1. RaPb$_2$Bi$_2$Sb$_2$ [R-3m, No. 166]: r2SCAN with spin-orbit coupling band gap by r2SCAN with spin-orbit coupling 0.09 eV, topological band gap by r2SCAN 0.09 eV
2. AuGaTe$_2$ [I-42d, No. 122]: r2SCAN with spin-orbit coupling band gap by r2SCAN with spin-orbit coupling 0.03 eV
3. SrPb$_2$Bi$_2$ [R-3m, No. 166]: r2SCAN with spin-orbit coupling band gap by r2SCAN with spin-orbit coupling 0.00 eV
4. SrAg$_2$GeSe$_4$ [I222, No. 23]: r2SCAN with spin-orbit coupling band gap by r2SCAN with spin-orbit coupling 0.27 eV
5. HgBi$_2$Po$_2$Te$_2$ [R-3m, No. 166]: r2SCAN with spin-orbit coupling band gap by r2SCAN with spin-orbit coupling 0.00 eV
6. ZrAsTe [Immm, No. 71]: r2SCAN with spin-orbit coupling band gap by r2SCAN with spin-orbit coupling 0.00 eV, topological band gap by r2SCAN 0.00 eV
7. BaGaPbH [P3m1, No. 156]: r2SCAN with spin-orbit coupling band gap by r2SCAN with spin-orbit coupling 0.00 eV, topological band gap by r2SCAN 0.00 eV
8. HgPb$_2$P$_2$ [P-3m1, No. 164]: r2SCAN with spin-orbit coupling band gap by r2SCAN with spin-orbit coupling 0.22 eV, topological band gap by r2SCAN 0.00 eV